DFT results

Crystal, Space group, System, Method, Remark, Maximum atom-resolved spin moment [Bohr magnetons]
intermetallic MnIr4(001) surface, "I4/m, no. 87", 3.8 Å film, BLYP, not the ground state, 4.006
erbium thallium selenide (ErTlSe2), "R-3m, no. 166", "(11-20) face, 4.1 Å film", r²SCAN, -, 2.961